Calculated properties

According to r²SCAN+rVV10, BaB2Se6 [Cmce, #64] has a magnetization M of 0.00 μ_B/atom.
At the r²SCAN level, KHg2AlTe4 [I222, #23] shows a magnetization M of 0.00 μ_B/atom.
At the r²SCAN level, Cu2BN [R3m] shows a magnetization M of 0.00 μ_B/atom.
At the rev-vdW-DF2 level, Li3ScMo2Rh6 [Immm] shows a magnetization M of 0.00 μ_B/atom.
According to r²SCANh, TiO2-II [Pbcn] has a magnetization M of 0.00 μ_B/atom.
At the r²SCAN+rVV10 level, TaReO6 [P1] shows a magnetization M of 0.00 μ_B/atom.
At the r²SCAN+rVV10 level, KI [P63/mmc] shows a magnetization M of 0.00 μ_B/atom.
According to r²SCAN, Ti4CN3 [R-3m, #166] has a magnetization M of 0.00 μ_B/atom.
At the r²SCAN level, Mn4Co4GeSi3 [Pm] shows a magnetization M of 1.33 μ_B/atom.
According to r²SCAN, LaAgOTe [P4/mmm, #123] has a magnetization M of 0.00 μ_B/atom.
According to B3LYP, GeO2 [C2/m, #12] has a magnetization M of 0.00 μ_B/atom.
According to r²SCAN, Li3Ti5N8 [R-3m, #166] has a magnetization M of 0.00 μ_B/atom.
According to r²SCAN, SrPbHf2O6 [Pmn21, #31] has a magnetization M of 0.00 μ_B/atom.
According to HSE06, Sc2Ga2O5 [P63/mmc, #194] has a magnetization M of 0.00 μ_B/atom.
According to r²SCAN+U, Hg3MoO6 [Ia-3] has a magnetization M of 0.00 μ_B/atom.
According to r²SCAN, GaO [P42/m, #84] has a magnetization M of 0.00 μ_B/atom.
According to r²SCAN, VPt3 [P63/mmc, #194] has a magnetization M of 0.00 μ_B/atom. In the lab, VPt3 (Cu3Au type, Pm-3m) shows a saturation moment per atom of 0.0253 μB (atomically ordered).
At the r²SCAN level, Ta2Nb2V7Ge [R-3m, #166] shows a magnetization M of 0.00 μ_B/atom.
At the r²SCAN level, KBa2SrTi2Ta2O12 [P63/mmc, #194] shows a magnetization M of 0.00 μ_B/atom.
At the r²SCAN level, Na2YO2F [P-3m1] shows a magnetization M of 0.00 μ_B/atom.
According to r²SCAN, LaHg3P3 [P63/mmc] has a magnetization M of 0.00 μ_B/atom.
According to r²SCAN, NaSr2C6S2 [P3m1, #156] has a magnetization M of 0.00 μ_B/atom.
At the r²SCAN+rVV10 level, Ge5P12Se5 [Pm, #6] shows a magnetization M of 0.00 μ_B/atom.
According to r²SCAN+rVV10, Hg3SbO2F6 [R-3m, #166] has a magnetization M of 0.00 μ_B/atom.
According to r²SCAN+rVV10, TlHg3Cd3SnSb3Se12 [R3] has a magnetization M of 0.00 μ_B/atom.
According to r²SCAN, HfTa3Fe5Sb4 [R3m, #160] has a magnetization M of 0.22 μ_B/atom.
According to r²SCAN+rVV10, TaNbAs2 [Imm2, #44] has a magnetization M of 0.00 μ_B/atom.
According to HSE06+D3, ZB InP has a magnetization M of 0.00 μ_B/atom.
At the r²SCAN level, Sn3W2O9 [P21/c] shows a magnetization M of 0.00 μ_B/atom.
According to HSE06, Pb2OF2 [P42/nmc, #137] has a magnetization M of 0.00 μ_B/atom.
At the r²SCAN level, La4Nb4W5O27 [Cmmm, #65] shows a magnetization M of 0.00 μ_B/atom.
According to r²SCAN, NaGaSi7 [C2/m] has a magnetization M of 0.00 μ_B/atom.